Task: estimate the rev-vdW-DF2 result for the band of the Hf-Cl stretch of Cl bonded to Hf (the higher in wavenumber of 2 such; one mode per cell) at the reacting site after the step Si-O-H* + HfCl4 → Si-O-HfCl3* + HCl (earlier: SiCl4 binds at O-H and loses Cl as HCl, then H2O replaces the grafted group's Cl with OH, releasing HCl (three times)) on α-cristobalite SiO2(101) with 4.9 single silanols per nm² (1.6 nm² cell) (remark: the product may have lower forms).
Answer: mean length of the stretching bonds 2.336 Å